Calculated properties

| crystal | symmetry | functional | remark | energy difference ΔE with respect to the P3221 phase [meV/atom] |
|---|---|---|---|---|
| β-HgS | #216 | LDA+SOC | doubtful: it includes the strain energy of another functional's geometry | -23.91 |
| monoclinic Se | #12 | LDA | doubtful: it includes the strain energy of another functional's geometry | 43.59 |